* low-density amorphous structure of InGaZnO<sub>4</sub> at 5.24 grams per cubic centimetre, In atom (bonded to 5 O; 2.78 Å from the defect) at interstitial H (charge -1; as a hydroxyl; nearest metals In at 2.6 Å, In at 2.6 Å, Ga at 2.7 Å, Ga at 2.8 Å and In at 2.8 Å): DFT (r2SCAN) (remark: not checked against measurements; a learned potential made the glass; metals trap two of the electrons, and in HSE06 such forms are almost never as stable as charge +1; without the cell's charged background, about 0.2 eV higher per unit of positive charge; with the core hole its sign may differ) initial-state chemical shift of the In 1s binding energy from its mean in the defect-free film 0.26 eV, initial-state contribution to the In 1s binding energy shift, referenced to the same atom with no defect present -0.11 eV